Within DFT-r2SCAN, Bi incorporated on the W sublattice (Bi$_{W}$) (site 1 of 2) in W$_{4}$MoN$_{5}$ in P-6m2 (1-in-16 replacement) is found to have a doped-site bond distance d$_{avg}$, averaged over the 6 nearest neighbours of 3.036 Å and a per-atom volume change ΔV/V$_{0}$ of 13.84 %.
Within DFT-PBEsol, Cu incorporated on the Ni sublattice (Cu$_{Ni}$) in barium nickel trioxide in P6$_{3}$mc (1-in-6 replacement) is found to have a unit-cell edge length a of 5.591 Å, a c of 4.806 Å, a doped-site bond distance d$_{avg}$, averaged over the 6 nearest neighbours of 1.928 Å and a per-atom volume change ΔV/V$_{0}$ of 0.433 %.
Within r2SCAN+SOC, a neutral W vacancy defect (v$_{W}$) (site 1 of 4) in TaW$_{4}$MoN$_{6}$ in P3m1 (vs. pure elements, 48 atoms/cell) is found to have a defect formation enthalpy ΔH$_{f}$ of 0.61 eV.
Within HISS, the (100) surface of Pu2Ni2Sn in P4/mbm (7.0 Å film) (remark: not the ground state) is found to have a total magnetic moment per atom of 2.13 μB/atom.
Within DFT-r2SCAN, Ag3Hg2In3Te2Se6 in P1 is found to have a calculated density of 6.260 g/cm^3, an average nearest-neighbor distance of 2.652 Å, a unit-cell edge length a of 6.226 Å, a b of 6.273 Å, a c of 12.21 Å and an average distance d$_{avg}$ from Te to the 4 nearest atoms of 2.790 Å.
Within PBEsol+DMFT, the (001) facet of RhNi$_{5}$Cu$_{6}$ in P2/m (thickness t = 12.3 Å) is found to have a largest long-lived d-shell local moment in the paramagnetic state of 0.577 μ_B, a maximum short-time (τ = 0) d-shell moment of 1.141 μ_B and a quasi-particle mass in units of the bare band mass of 2.175.
A neutral Mn antisite on the vanadium site (Mn$_{V}$) in YMnVSi$_{2}$ in I-4m2 (vs. pure elements, 25 atoms/cell) was studied in DFT-PBEsol (remark: doubtful), where its defect formation enthalpy ΔH$_{f}$ equals -0.20 eV.
Within DFT-HSE06, the (11-20) facet of YCu$_{2}$As$_{2}$ in P-3m1 (thickness t = 6.0 Å) is found to have a calculated VBM–CBM gap of 0.00 eV.